Computed values

Task: estimate the r2SCAN result for Ag on the Nb site in delta′-NbN (space group P6$_3$/mmc) (1 in 18).
Answer: DOS near E$_F$ (about ±0.4 eV) 0.242 states/eV per atom

Q: What does r2SCAN give for a (110)-oriented surface of Au$_4$Ag$_3$Al (space group P4/mmm) (4.2 Å film) (remark: doubtful)?
A: The DOS near E$_F$ (about ±0.2 eV) is 0.348 states/eV per atom.

Q: What does rMS-RPBEl give for a (11$\bar{2}$0)-oriented surface of Y$_3$C (space group R$\bar{3}$m) (3.5 Å film) (remark: doubtful: it includes the strain energy of another functional's geometry)?
A: The surface energy is 1.0 J m-2.

Q: What does PBEsol give for Bi substituting for Mo in MoN (space group P3m1) (1 in 18)?
A: The substitution energy is 5.0 eV.